First-principles data

Na2AgAsO4 (Pmn21, orthorhombic) was studied in r2SCAN shifted to the HSE06 gap, where its refractive index at 589 nm (along a) equals 1.74, its refractive index at 589 nm (along b) equals 1.70 and its refractive index at 589 nm (along c) equals 1.71.